Simulation summary

Formula  Space group  System  Method  Volume [Å³/atom]
C6H4Br2O2S  Pc  under biaxial strain of +1% in the (001) plane  rVV10  13.5
PbPtN  P42/mmc  -  LAK  20.6
Cs2MgSnS4  I-42m  -  PET-MAD-S 1.6 (machine-learned potential)  30.1
W2As2Se  R-3m  -  rev-vdW-DF2  18.0